DFT results

DFT (r2SCAN) run on Hf3Zr3FeAl2 [P-62m] finished: electrons per atom (filled shells, Al 3p) = 2.4, band centre from the Fermi level (filled shells, Al 3p) = -1.97 eV
DFT (r2SCAN) run on BiGdCa2O6 [R3, no. 146] finished: electron density of states mass = 0.42 m_e, effective density of conduction states at 300 K = 6.9e+18 per cm³, distance to the next conduction band of its spin = 2.66 eV, distance to the conduction bottom of the other spin = 0.08 eV, hole mass = 5.2 m_e, hole density of states mass = 7.4 m_e